Compound & Method & Remark & Result \\
\hline
ErPt₂/6H-SiC(0001̄) stack & r²SCAN with HSE06 band edges & this method failed its lab check; 4f levels left out & φ_Bn 0.40 eV; φ_Bp 2.51 eV \\
ZnTe₀.₂₅Se₀.₇₅/In₀.₅₆₂₅Ga₀.₄₃₇₅As₀.₃₇₅P₀.₆₂₅ interface, (110) orientation, at the in-plane lattice constant of Ge & HSE06 + spin-orbit coupling & this method failed a lab check: barrier for electrons & ΔE_c (second layer relative to the first layer) -0.240 eV \\